Computed values

We ran DFT-r2SCAN on a neutral iridium monovacancy in Ca₂IrSi (No. 160) (28 atoms per supercell, pure elements as reference) and found that its formation energy E_f is 2.34 eV.